[r2SCAN+U] Mo4O11 in Pc: ΔE_f = -1.9 eV atom⁻¹ [expt.: Mo4O11 (mP60, P21/c): formation enthalpy -2834 kJ/mol, or -1.9579 eV/atom (single crystal, 298.15 K, derived from peritectic phase equilibrium)]
[r2SCAN meta-GGA] AuHf3Re2 in P4/mmm: ΔE_f = -0.5 eV atom⁻¹
[r2SCAN meta-GGA] Nb8Ru in I4/mmm: ΔE_f = -0.1 eV atom⁻¹
[r2SCAN+rVV10] Al2As4MgSn in I-42m: ΔE_f = -0.5 eV atom⁻¹
[r2SCAN meta-GGA] Hf3NSc in Pmn21: ΔE_f = -0.8 eV atom⁻¹
[r2SCAN meta-GGA] CuNi3O6 in Cmmm: ΔE_f = -0.9 eV atom⁻¹
[r2SCAN+rVV10] Pb2P2Se6 in P21/c: ΔE_f = -0.4 eV atom⁻¹
[r2SCAN meta-GGA] Co3CuSc2 in R-3m: ΔE_f = -0.3 eV atom⁻¹
[r2SCAN meta-GGA] TaFePt6 in P4/mmm: ΔE_f = -0.5 eV atom⁻¹
[r2SCAN meta-GGA] Mg2O6SbSc in R3: ΔE_f = -2.7 eV atom⁻¹
[r2SCAN meta-GGA] Hf3Co4Si4 in Immm, no spin: ΔE_f = -0.7 eV atom⁻¹
[r2SCAN meta-GGA] C6Hf5Ta in C2/m: ΔE_f = -1.0 eV atom⁻¹
[r2SCAN meta-GGA] AgGaSSe in Cc: ΔE_f = -0.6 eV atom⁻¹
[r2SCAN meta-GGA] AlCdCuTe3 in Cc: ΔE_f = -0.5 eV atom⁻¹
[optB86b-vdW] OsPt4 in R-3m: ΔE_f = 0.0 eV atom⁻¹
[r2SCAN meta-GGA] Sr2Rh2Zn in Immm: ΔE_f = -0.4 eV atom⁻¹